Crystal  Symmetry  Case  Method  Calculated bandgap [eV]  observed
GeS2  #152  -  HSE06  3.06  GeS2 (phase not stated): band gap 3.4 eV
InAlPAs  R3m  -  SCAN+rVV10  1.66  -
GeSi2  #164  +1.5% biaxial strain in the (0001) plane  GW (G0W0@LDA)  0.76  -
MgScZr2  #99  -  LAK  0.00  -